Q: What does DFT (PBEsol) give for ThSi2-type BaGe₂ (I4₁/amd, #141) (r2SCAN structure)?
A: The a-axis ρ₀λ figure of merit in the constant-mean-free-path approximation is 30.2 ×10⁻¹⁶ Ω m², the resistivity–mean free path product for transport along c, constant-λ approximation is 42.9 ×10⁻¹⁶ Ω m² and the ρλ product (constant mean free path, from the direction-averaged conductivity) is 33.5 ×10⁻¹⁶ Ω m².

Q: What does r²SCAN + spin-orbit coupling give for Au₂Nb₃ (I4/mmm, #139) (r2SCAN structure)?
A: The a-axis ρ₀λ figure of merit in the constant-mean-free-path approximation is 10.8 ×10⁻¹⁶ Ω m², the resistivity–mean free path product for transport along c, constant-λ approximation is 18.5 ×10⁻¹⁶ Ω m² and the ρλ product (constant mean free path, from the direction-averaged conductivity) is 12.5 ×10⁻¹⁶ Ω m².

Q: What does r²SCAN + spin-orbit coupling give for Pb (Fm3̄m, #225) (r2SCAN structure)?
A: The ρ₀λ figure of merit in the constant-mean-free-path approximation is 8.61 ×10⁻¹⁶ Ω m².

Q: What does RPBE give for Os₂Lu (P6₃/mmc, #194) (remark: not checked against measurements)?
A: The a-axis ρ₀λ figure of merit in the constant-mean-free-path approximation is 16.4 ×10⁻¹⁶ Ω m², the resistivity–mean free path product for transport along c, constant-λ approximation is 6.35 ×10⁻¹⁶ Ω m² and the (ρ₀λ)_avg, average over transport directions, constant mean free path is 10.7 ×10⁻¹⁶ Ω m².

Task: estimate the r²SCAN + spin-orbit coupling result for beta-ZrSi (Cmcm) (r2SCAN structure, axes c < a < b).
Answer: a-axis ρ₀λ figure of merit in the constant-mean-free-path approximation 26.6 ×10⁻¹⁶ Ω m², b-axis ρ₀λ figure of merit in the constant-mean-free-path approximation 24.0 ×10⁻¹⁶ Ω m², resistivity–mean free path product for transport along c, constant-λ approximation 21.2 ×10⁻¹⁶ Ω m² and ρλ product (constant mean free path, from the direction-averaged conductivity) 23.7 ×10⁻¹⁶ Ω m²

Q: What does DFT (PBEsol) give for SrPt2As2 (P21/c) (r2SCAN structure, axes b < c < a)?
A: The ρλ product (constant mean free path, from the direction-averaged conductivity) is 21.4 ×10⁻¹⁶ Ω m².

Task: estimate the r2SCAN meta-GGA result for SnAuCu (I4/mmm, #139) (r2SCAN structure).
Answer: a-axis ρ₀λ figure of merit in the constant-mean-free-path approximation 9.41 ×10⁻¹⁶ Ω m², resistivity–mean free path product for transport along c, constant-λ approximation 15.9 ×10⁻¹⁶ Ω m² and ρλ product (constant mean free path, from the direction-averaged conductivity) 10.9 ×10⁻¹⁶ Ω m²

Q: What does LAK give for YTe₃ (Cmcm, #63) (r2SCAN structure, axes a < c < b) (remark: without dispersion, so weakly bound layers or chains may lie too far apart)?
A: The a-axis ρ₀λ figure of merit in the constant-mean-free-path approximation is 14.3 ×10⁻¹⁶ Ω m², the b-axis ρ₀λ figure of merit in the constant-mean-free-path approximation is 3480 ×10⁻¹⁶ Ω m², the resistivity–mean free path product for transport along c, constant-λ approximation is 14.2 ×10⁻¹⁶ Ω m² and the ρλ product (constant mean free path, from the direction-averaged conductivity) is 21.3 ×10⁻¹⁶ Ω m².

Q: What does DFT (PBEsol) give for ZnNi₃La₃ (Cmcm, #63) (r2SCAN structure, axes a < b < c)?
A: The a-axis ρ₀λ figure of merit in the constant-mean-free-path approximation is 15.1 ×10⁻¹⁶ Ω m², the b-axis ρ₀λ figure of merit in the constant-mean-free-path approximation is 27.0 ×10⁻¹⁶ Ω m², the resistivity–mean free path product for transport along c, constant-λ approximation is 20.3 ×10⁻¹⁶ Ω m² and the ρλ product (constant mean free path, from the direction-averaged conductivity) is 19.7 ×10⁻¹⁶ Ω m².

Q: What does r²SCAN + spin-orbit coupling give for Hf3Ni2Si3 (Cmcm) (r2SCAN structure, axes a < b < c)?
A: The a-axis ρ₀λ figure of merit in the constant-mean-free-path approximation is 27.3 ×10⁻¹⁶ Ω m², the b-axis ρ₀λ figure of merit in the constant-mean-free-path approximation is 15.6 ×10⁻¹⁶ Ω m², the resistivity–mean free path product for transport along c, constant-λ approximation is 17.1 ×10⁻¹⁶ Ω m² and the ρλ product (constant mean free path, from the direction-averaged conductivity) is 18.8 ×10⁻¹⁶ Ω m².

Task: estimate the LAK result for Ni₁₂Lu₂P₇ (P6̄, #174) (r2SCAN structure).
Answer: a-axis ρ₀λ figure of merit in the constant-mean-free-path approximation 60.9 ×10⁻¹⁶ Ω m², resistivity–mean free path product for transport along c, constant-λ approximation 13.6 ×10⁻¹⁶ Ω m² and ρλ product (constant mean free path, from the direction-averaged conductivity) 28.1 ×10⁻¹⁶ Ω m²

Task: estimate the LAK result for orthorhombic OsB₂ (r2SCAN structure, axes a < c < b).
Answer: a-axis ρ₀λ figure of merit in the constant-mean-free-path approximation 18.7 ×10⁻¹⁶ Ω m², b-axis ρ₀λ figure of merit in the constant-mean-free-path approximation 12.3 ×10⁻¹⁶ Ω m², resistivity–mean free path product for transport along c, constant-λ approximation 16.6 ×10⁻¹⁶ Ω m² and ρλ product (constant mean free path, from the direction-averaged conductivity) 15.4 ×10⁻¹⁶ Ω m²

Q: What does LAK give for SnPdCa (Pnma, #62) (r2SCAN structure, axes b < a < c)?
A: The a-axis ρ₀λ figure of merit in the constant-mean-free-path approximation is 29.0 ×10⁻¹⁶ Ω m², the b-axis ρ₀λ figure of merit in the constant-mean-free-path approximation is 17.3 ×10⁻¹⁶ Ω m², the resistivity–mean free path product for transport along c, constant-λ approximation is 17.6 ×10⁻¹⁶ Ω m² and the ρλ product (constant mean free path, from the direction-averaged conductivity) is 20.2 ×10⁻¹⁶ Ω m².

Q: What does r²SCAN + spin-orbit coupling give for Ga₃Zr₂ (Fdd2, #43) (r2SCAN structure, axes c < a < b)?
A: The a-axis ρ₀λ figure of merit in the constant-mean-free-path approximation is 22.9 ×10⁻¹⁶ Ω m², the b-axis ρ₀λ figure of merit in the constant-mean-free-path approximation is 26.8 ×10⁻¹⁶ Ω m², the resistivity–mean free path product for transport along c, constant-λ approximation is 13.7 ×10⁻¹⁶ Ω m² and the ρλ product (constant mean free path, from the direction-averaged conductivity) is 19.5 ×10⁻¹⁶ Ω m².

Task: estimate the DFT (PBEsol) result for CuSe2 (Pnnm) (r2SCAN structure, axes c < a < b).
Answer: a-axis ρ₀λ figure of merit in the constant-mean-free-path approximation 11.3 ×10⁻¹⁶ Ω m², b-axis ρ₀λ figure of merit in the constant-mean-free-path approximation 15.7 ×10⁻¹⁶ Ω m², resistivity–mean free path product for transport along c, constant-λ approximation 14.0 ×10⁻¹⁶ Ω m² and ρλ product (constant mean free path, from the direction-averaged conductivity) 13.4 ×10⁻¹⁶ Ω m²

Q: What does r²SCAN + spin-orbit coupling give for Ir₄Si₅ (P2₁/m, #11) (r2SCAN structure, axes b < a < c)?
A: The ρλ product (constant mean free path, from the direction-averaged conductivity) is 29.2 ×10⁻¹⁶ Ω m².